Calculated properties

When Sb substituting for As (site 3 of 6) in InGa7P2As6 (Cm) (1 in 12) is calculated with optB88-vdW (remark: doubtful: it includes the strain energy of another functional's geometry), the ΔE_sub is 0.5 eV.
We ran AM05 on a Ga_{Ge} center (site 4 of 9) in SnGe₉Si₂ (Cm, no. 8) (1 in 27) and found that its calculated E_LUMO − E_HOMO is 0.000 eV.
We ran DFT-HSE06 on ordered Cd₀.₈Zn₀.₂S₀.₈Se₀.₂ (Imm2, no. 44) and found that its calculated direct gap Eg,dir is 1.978 eV.
When Se substituting for Cl (site 2 of 2) in Na2CaPbCl6 (R3) (1 in 18) is calculated with SOGGA11, the total spin magnetic moment of the cell is 1 μ_B and the maximum local spin moment is 0.480 μ_B.
When a Ti_{Si} center in Hf₅Si₃ (P6₃/mcm, no. 193) (1 in 12) is calculated with DFT-r2SCAN, the mean density of states in a window of roughly ±0.4 eV centred on EF is 0.547 states/eV per atom.
We ran DFT-HSE06 on a Zr_{Sc} center in Zn₄ScLa₃ (P4/mmm, no. 123) (1 in 4) and found that its ΔE_sub is 0.3 eV.
We ran DFT-HSE06 on Ga₈N₂As₃PSb₂ (C2, no. 5) and found that its cell volume per atom is 20 A^3/atom.
We ran DFT-HSE06 on a neutral Cr_{Rh} center (next to 2 Cr and 10 Rh) in Rh₈Cr (I4/mmm, no. 139) (27-atom cell) and found that its mean density of states in a window of roughly ±0.4 eV centred on EF is 0.688 states/eV per atom, its spin polarization around the Fermi energy is -21.00 %, its total spin magnetic moment of the cell is 0.903 μ_B and its maximum local spin moment is 3.232 μ_B.
We ran DFT-PBEsol on the (10-11) surface of RuNi2Cu2 (R-3m) (4.4 Å film) and found that its workfunction is 4.8 eV.
We ran BEEF-vdW on the Nb₂ScSi₂(1 0 0) surface (P4/mbm, no. 127) (13.7 Å film) and found that its calculated band gap Eg is 0.0 eV.
We ran OFR2 on Al₄NiPt₃Sr₂ (P4̄m2, no. 115) and found that its mean density of states in a window of roughly ±0.4 eV centred on EF is 0.528 states/eV per atom.
We ran DFT-r2SCAN on a neutral Sb interstitial in CdSnAsSb (I212121) (32-atom cell) and found that its maximum displacement of a host atom from its unrelaxed position is 2.518 Å.